| compound | space group | case | theory | result |
|---|---|---|---|---|
| monoclinic Ga2O3 | - | Zn on the Ga site paired with N on the O site, charge +3, spin 1/2, on the Ga site with 4 O at a mean 1.84 Å and the O site with 3 Ga at a mean 1.91 Å, about Cs symmetry | HSE06 | spin population summed over all Ga atoms 0.03 electrons; spin population summed over all N atoms 0.66 electrons; spin population summed over all O atoms 0.29 electrons; spin population summed over all Zn atoms 0.02 electrons |
| wurtzite GaN | P63mc | interstitial H paired with Li on the Ga site, charge 0, spin 1/2, about Cs symmetry | PBEsol on HSE06 geometries | spin population summed over all Ga atoms 0.00 electrons; spin population summed over all H atoms 0.00 electrons; spin population summed over all Li atoms 0.02 electrons; spin population summed over all N atoms 0.97 electrons |